compound	symmetry	case	method	remark	result
Mn2Ag2AlS6	C2/m	(010) surface, 5.1 Å film	HSE	-	density of states within about 0.2 eV of the Fermi level 0.134 states/eV per atom; spin polarisation near the Fermi level 100 %; largest spin moment on one atom 3.623 μB
Ba$_{3}$Bi$_{4}$In$_{2}$	C2/m, monoclinic	-	GGA-PBEsol	-	density of states within about 0.2 eV of the Fermi level 0.262 states/eV per atom; shear modulus (Hill average) 12.87 GPa; Young's modulus (Hill average) 33.64 GPa; Poisson's ratio (Hill average) 0.307; longitudinal speed of sound in a polycrystal 2.511 km/s; transverse speed of sound in a polycrystal 1.326 km/s
LaCuNiGe2	I-4m2	(100) surface, 6.3 Å film	r²SCAN	doubtful	density of states within about 0.2 eV of the Fermi level 0.657 states/eV per atom
MgZr	-	(001) film, about 10 Å thick ({100} on the underlying cubic axes), with Cd for the outermost Mg	EV93	-	density of states within about 0.2 eV of the Fermi level 1.185 states/eV per atom
Au$_{2}$Ba$_{2}$Sn	Immm, orthorhombic	(100) face, film thickness 9.5 Å	r²SCAN	doubtful	density of states within about 0.2 eV of the Fermi level 0.487 states/eV per atom
La6BiSe5	C2/m	(010) surface, 19.5 Å film	GGA-PBEsol	-	density of states within about 0.2 eV of the Fermi level 0.555 states/eV per atom
AuBiIn	R-3m, rhombohedral	-	HSE	-	density of states within about 0.2 eV of the Fermi level 0.317 states/eV per atom
AuCu$_{4}$	I4/mmm, tetragonal	-	HSE12s	-	density of states within about 0.2 eV of the Fermi level 0.222 states/eV per atom